First-principles data

Li2O2 (P-62m), electrons
functional: HSE06 + spin-orbit coupling
Seebeck coefficient at 600 K (doping 1e+18 per cm³): -749 μV/K
Seebeck coefficient at 600 K (doping 1e+19 per cm³): -550 μV/K
Seebeck coefficient at 600 K (doping 1e+20 per cm³): -354 μV/K
Seebeck coefficient at 600 K (doping 1e+21 per cm³): -175 μV/K

CaIn4Ir (Pmma), hole carriers
functional: r2SCAN + spin-orbit coupling
remark: The undoped crystal's own electrons and holes change the coefficient by 10 μV/K or more up to 10²¹ per cm³ at 300 K, up to 10²¹ at 600 K and up to 10²¹ at 900 K, and the second set's often at heavier doping and lower temperature too. Those values, of which some even have their sign reversed, hang on the overlap, and on giving electrons and holes the same relaxation time. HSE06 gives these bands no gap
Seebeck coefficient at 600 K (doping 1e+18 per cm³): 2 μV/K
Seebeck coefficient at 600 K (doping 1e+19 per cm³): 2 μV/K
Seebeck coefficient at 600 K (doping 1e+20 per cm³): 1 μV/K
Seebeck coefficient at 600 K (doping 1e+21 per cm³): -2 μV/K

2H-AlCuO2 (P63/mmc), hole carriers
functional: HSE06 + spin-orbit coupling
Seebeck coefficient at 600 K (doping 1e+18 per cm³): 885 μV/K
Seebeck coefficient at 600 K (doping 1e+19 per cm³): 687 μV/K
Seebeck coefficient at 600 K (doping 1e+20 per cm³): 488 μV/K
Seebeck coefficient at 600 K (doping 1e+21 per cm³): 288 μV/K

CdHgO2 (C2/m), hole carriers
functional: HSE06 + spin-orbit coupling
Seebeck coefficient at 600 K (doping 1e+18 per cm³): 799 μV/K
Seebeck coefficient at 600 K (doping 1e+19 per cm³): 600 μV/K
Seebeck coefficient at 600 K (doping 1e+20 per cm³): 403 μV/K
Seebeck coefficient at 600 K (doping 1e+21 per cm³): 210 μV/K

4H-Se2Sn, hole carriers
functional: r2SCAN + spin-orbit coupling
remark: The undoped crystal's own electrons and holes change the coefficient by 10 μV/K or more up to 10¹⁸ per cm³ at 600 K and up to 10¹⁹ at 900 K, and the second set's often at heavier doping and lower temperature too. Those values, of which some even have their sign reversed, hang on the gap, and on giving electrons and holes the same relaxation time. r2SCAN usually makes a gap too narrow. HSE06 gives these bands a gap of 1.03 eV
Seebeck coefficient at 600 K (doping 1e+18 per cm³): 500 μV/K
Seebeck coefficient at 600 K (doping 1e+19 per cm³): 529 μV/K
Seebeck coefficient at 600 K (doping 1e+20 per cm³): 336 μV/K
Seebeck coefficient at 600 K (doping 1e+21 per cm³): 161 μV/K

Fe2P-type GePt2, hole carriers
functional: r2SCAN + spin-orbit coupling
remark: The undoped crystal's own electrons and holes change the coefficient by 10 μV/K or more up to 10²¹ per cm³ at 300 K, up to 10²¹ at 600 K and up to 10²¹ at 900 K, and the second set's often at heavier doping and lower temperature too. Those values hang on the overlap, and on giving electrons and holes the same relaxation time. HSE06 gives these bands no gap
Seebeck coefficient at 600 K (doping 1e+18 per cm³): 6 μV/K
Seebeck coefficient at 600 K (doping 1e+19 per cm³): 6 μV/K
Seebeck coefficient at 600 K (doping 1e+20 per cm³): 6 μV/K
Seebeck coefficient at 600 K (doping 1e+21 per cm³): 6 μV/K

AuBaLaS3 (Cmcm), hole carriers
functional: HSE06 + spin-orbit coupling
Seebeck coefficient at 600 K (doping 1e+18 per cm³): 633 μV/K
Seebeck coefficient at 600 K (doping 1e+19 per cm³): 437 μV/K
Seebeck coefficient at 600 K (doping 1e+20 per cm³): 254 μV/K
Seebeck coefficient at 600 K (doping 1e+21 per cm³): 122 μV/K

CuGeTm (P63/mmc), electrons in the conduction band
functional: DFT-HSE06
Seebeck coefficient at 600 K (doping 1e+18 per cm³): -21 μV/K
Seebeck coefficient at 600 K (doping 1e+19 per cm³): -21 μV/K
Seebeck coefficient at 600 K (doping 1e+20 per cm³): -21 μV/K
Seebeck coefficient at 600 K (doping 1e+21 per cm³): -22 μV/K